bare rutile TiO₂(110), ordered monolayer of the carboxylic acid C12H22O2 (R-COOH → RCOO* + H*, R = undec-10-enyl, H* on a surface anion), molecules packed at 5.23 per nm², 2 to a cell by BEEF-vdW on rev-vdW-DF2 geometries (remark: not checked against measurements; sensitive to the slab's thickness; not every molecule is bonded to the surface; protons moved, so the layer isn't quite the equation's product) => average reaction energy per adsorbate (uncoated surface and gas as reference, negative = favourable) -1.57 eV
bare AlN(10-10), ordered monolayer of the carboxylic acid C5H10O2 (R-COOH → RCOO* + H*, R = butyl, H* on a surface anion), 2.59 molecules per nm², 2 per cell by r²SCAN+rVV10 on rev-vdW-DF2 geometries (remark: not checked against measurements) => average reaction energy per adsorbate (uncoated surface and gas as reference, negative = favourable) -5.11 eV
pristine MgO(100), ordered monolayer of the amine C4H11N (R-NH2 → RNH2*, R = butyl), molecules packed at 3.25 per nm², 2 to a cell by optB88-vdW on rev-vdW-DF2 geometries (remark: not checked against measurements) => average reaction energy per adsorbate (uncoated surface and gas as reference, negative = favourable) -1.12 eV
pristine GaN(10-10), ordered monolayer of the thiol C11H24OS (R-SH → RS* + H*, R = 11-hydroxyundecyl, H* on a surface anion), molecules packed at 2.43 per nm², 2 to a cell by BEEF-vdW on rev-vdW-DF2 geometries (remark: not checked against measurements) => average reaction energy per adsorbate (uncoated surface and gas as reference, negative = favourable) -3.20 eV
bare tetragonal SrTiO3(001), SrO-ended, ordered monolayer of the sulfonic acid C18H38O3S (R-SO3H → RSO3* + H*, R = octadecyl, H* on a surface anion), molecules packed at 3.3 per nm², 1 to a cell by rev-vdW-DF2 (remark: not checked against measurements) => average reaction energy per adsorbate (uncoated surface and gas as reference, negative = favourable) -4.24 eV, areal reaction energy ΔE/A (uncoated surface and gas as reference, ΔE < 0 favorable) -14.0 eV/nm²
hexagonal 4H-SiC(0001) with one OH per top-layer Si, ordered monolayer of the aminosilane C11H19NSi (O-H* + R-SiMe2(NMe2) → O-SiMe2R* + HNMe2, R = benzyl), molecules packed at 3.05 per nm², 2 to a cell by rev-vdW-DF2 (remark: not checked against measurements; on the hexagonally stacked one of this polytype's two terraces) => average reaction energy per adsorbate (uncoated surface and gas as reference, negative = favourable) -0.48 eV, areal reaction energy ΔE/A (uncoated surface and gas as reference, ΔE < 0 favorable) -1.5 eV/nm²
clean Pt(111), ordered monolayer of the carboxylic acid C7HF5O2 (R-COOH → RCOO* + ½ H2, R = pentafluorophenyl), molecules packed at 3 per nm², 1 to a cell by optB88-vdW on rev-vdW-DF2 geometries (remark: not checked against measurements) => average reaction energy per adsorbate (uncoated surface and gas as reference, negative = favourable) -0.74 eV
pristine (10-10) surface of wurtzite ZnO, ordered monolayer of the thiol C11H24S (R-SH → RS* + H*, R = undecyl, H* on a surface anion), molecules packed at 2.98 per nm², 1 to a cell by optB88-vdW on rev-vdW-DF2 geometries (remark: not checked against measurements) => average reaction energy per adsorbate (uncoated surface and gas as reference, negative = favourable) -3.16 eV